Computed values

Formula & Space group & Method & Remark & ε(0) \\
\hline
B3NP2 & Imm2 & PBEsol & doubtful & 9.8 \\